First-principles data

Ti bulk diffusion in Mo (bcc); PBEsol (remark: the same calculation in r2SCAN missed its lab check); migration barrier of the Ti_Mo–V_Mo complex 1.40 eV